Computed values

## Ca2Pt3AgSn4 in P-4m2
DFT-r2SCAN results
absorption of a small sphere in water (400 to 700 nm): 30 μm²/μm³
absorption of a small sphere in water (700 to 1350 nm): 5.9 μm²/μm³

## AlPtRh₆ in C2/m
DFT-r2SCAN results
interband ε2 (3 eV): 15
interband ε2 (5 eV): 5.1

## Ir₂ZnZr₂ in Immm
DFT-r2SCAN results
quadrupole coupling size (Zn): 33.5 MHz
highest NQR line (Zn): 9.36 MHz

## C2H12F6N2Si in Pnnm
r²SCAN+rVV10 results
electron mass (along c): 0.69 m_e
electron mass (along b): 1.3 m_e
electron mass (along a): 1.9 m_e

## GeRu₃Sc₄ in R3̄m
DFT-r2SCAN results
plasma frequency: 3.94 eV
rms Fermi velocity: 4.80 ×10⁵ m/s
resistivity times mean free path: 16.0 ×10⁻¹⁶ Ω m²
lowest plasma frequency: 3.68 eV
highest plasma frequency: 4.06 eV
resistivity times mean free path along best axis: 15.1 ×10⁻¹⁶ Ω m²

## K₃Se₆UY₂ in C2/m
r²SCAN+rVV10 results
hole mass (along a): 7.0 m_e
hole mass (along b): 7.1 m_e

## FeNiAu in Imm2
DFT-r2SCAN results
site moments (Fe): 3.24 μB
site moments (Ni): 0.75 μB
site moments (Au): 0.07 μB

## NiPd₆Zn₂ in P4₂/mnm
DFT-r2SCAN results
states at the Fermi level: 0.39 per eV per atom